DFT results

Formula & Symmetry & Case & Method & Remark & Result & experimental value \\
\hline
monoclinic ordered Hf0.5Ti0.5Se2 & P2_1/m, No. 11 & - & r2SCAN & - & volume per atom 22.0 Å^3/atom & - \\
tetragonal LaPd2Ge2 & I4/mmm, No. 139 & Sr_La defect, 1 out of 5 & rVV10 & - & N(E) within ~0.4 eV of E_F 0.599 states/eV per atom & - \\
monoclinic SnSi2Ge3 & Cm, No. 8 & neutral Sn_Ge defect (next to 2 Si and 2 Sn), 30 atoms/cell & PBEsol & - & mean radial displacement of the defect's first coordination shell (positive outward) 0.129 Å; greatest distance moved by any host atom 0.130 Å & - \\
Sn3SiC4 & P-43m & Ga substituting for Sn, 1 in 12 & PBE & - & computed max. energy gap near E_F 1.666 eV; computed energy gap between occupied and unoccupied states 0.000 eV & - \\
monoclinic CaMgH4 & P2_1/m, No. 11 & (100) slab, 5.8 Å thick film & LDA & - & electron affinity χ 2.90 eV & - \\
Cd2ZnCl6 & C2/m & sheet, 1 layer & PBEsol+D3(BJ) & - & CBM effective mass 0.45 m_e & - \\
monoclinic ordered TiSi0.875Ge0.125 & P2/m, No. 10 & - & PBEsol & - & N(E) within ~0.4 eV of E_F 0.599 states/eV per atom & - \\
orthorhombic Pt10In2AsP & Pmmm, No. 47 & Ga_Pt defect (site 5 of 5), doped with 10% gallium & PBE & - & N(E) within ~0.4 eV of E_F 0.333 states/eV per atom & - \\
Si & - & (111) slab, H-passivated thin film, t = 15.7 Å & HSE06@PBE & - & valence band maximum below the vacuum level 5.07 eV & - \\
MgSiN2 & P3m1 & (11-20) surface, 6.2 Å film & PET-OMAD-S (machine-learned potential) & - & surface energy per unit area 1.06 J/m2 & - \\
orthorhombic AgAuS & Cmcm, No. 63 & (100) slab, 6.7 Å thick film & PBEsol & - & electron affinity χ 4.44 eV & - \\
perovskite BaZrS3 & - & (001) slab, 13.9 Å thick film & PBE & - & computed E_g (direct) 0.937 eV & bulk BaZrS3 (perovskite, Pnma): band gap = 1.73 eV (direct, UV-Vis and photoluminescence) \\
cubic AlP & - & (110) slab, 9.7 Å thick film & PW91 & - & computed E_g (direct) 1.294 eV & bulk AlP (zincblende, F-43m): smallest direct gap = 3.62 eV (298 K) \\
spinel ZnCr2O4 & - & neutral V_Zn defect, 28 atoms/cell & PBE0 & not the ground state; doubtful: the step to a band edge, which was taken from another method's bands, may not hold here & computed energy gap between occupied and unoccupied states 0.000 eV & - \\
hexagonal AlVC2 & P6_3mc, No. 186 & N_C defect (next to 1 Al and 3 V), doped with 6.25% nitrogen & revTPSS & doubtful & net spin magnetic moment per cell 0.193 μB; maximum atom-resolved spin moment 0.055 μB & - \\
cubic ordered Zn0.75Cd0.25O & P-43m, No. 215 & - & LDA & doubtful: the gap is so narrow that the bands may be inverted & CBM effective mass 0.05 m_e & - \\